First-principles data

Calculations on an O atom (bonded to 2 In and 1 Ga; 3.40 Å from the defect) at interstitial H (charge -1; as H on metal; nearest metals Ga at 1.5 Å, Ga at 3.6 Å, Ga at 3.6 Å and Zn at 3.9 Å) in low-density amorphous InGaZnO₄ (4.75 g/cm³) with DFT-r2SCAN (remark: such values missed their lab check; a learned potential made the glass; usually not the lowest form at this charge; the sign means little, as η is near 1) yield a quadrupole coupling C_Q of ¹⁷O of -4.17 MHz and a field-gradient asymmetry η of 0.96.

With PBEsol ΔSCF on r2SCAN+rVV10 geometries, we obtain for a surface Ru atom (bonded to H and 9 Ru, and to Cl of the adsorbate; 0.1 Å above the adsorbate-free surface's top heavy atom) beside the adsorbed product of the step SiH2Cl* → SiH2* + Cl* (earlier: SiH2Cl2 dissociates at its bond to Cl) on bare Ru(0001) slab (coverage 0.99 per nm²) (remark: its lab check passed, but had no case like this; two H had left the Si atom beforehand, which the equation doesn't show; the product may have lower forms) a core-level Ru 3d5/2 binding energy (from the Fermi level, calibrated to one measured line) of 279.83 eV and a core-level Ru 3d5/2 binding-energy shift (relative to the substrate's own line) of -0.17 eV.